Computed values

Crystal & Case & Method & Remark & Result \\
\hline
vacuum-separated Hf$_{0.5}$Zr$_{0.5}$O$_2$ (011) slab containing 6 cation planes and constructed from the non-centrosymmetric orthorhombic structure (space group Pca2_1) & polarization along the c axis, alternating Hf/Zr layers, OH⁻ added to the positive side and H⁺ to the negative side, 1 of each per 37 Å² surface cell & r²SCAN+rVV10 & not checked against measurements & distance between cation planes 1 and 2, counting from the positively polarised side 1.382 angstrom; distance between cation planes 2 and 3, counting from the positively polarised side 1.992 angstrom; distance between cation planes 3 and 4, counting from the positively polarised side 1.719 angstrom; distance between cation planes 4 and 5, counting from the positively polarised side 1.889 angstrom; distance between cation planes 5 and 6, counting from the positively polarised side 1.601 angstrom \\
a free-standing (101) film of 5 cation layers cut from tetragonal (P42/nmc) HfO2 & indexed on a 3.6 × 3.6 × 5.2 Å cell, bare & r²SCAN+rVV10 & not checked against measurements; it may have no barrier to the lower form; only metastable & mean interplanar spacing of cation planes 1 and 2 over both film surfaces, indexed from each surface inwards 2.877 angstrom; mean interplanar spacing of cation planes 2 and 3 over both film surfaces, indexed from each surface inwards 2.926 angstrom \\